Computed values

SrPdIn in Pnma, (101) facet, top layer SrPd, then Sr / r²SCAN / directionally averaged tensile surface stress 0.9 N/m
YbPb in P4/mmm, (100) facet, top layer half a layer of Yb, then Pb / r²SCAN / directionally averaged tensile surface stress 0.0 N/m
PtGeSeS2 in C2/m, (20-1) facet, top layer Se, then Pt / r2SCAN+rVV10 / directionally averaged tensile surface stress 0.0 N/m
LaIr2Si2 in I4/mmm, (001) surface, ending in half a plane of La over Si / r²SCAN / directionally averaged tensile surface stress 1.2 N/m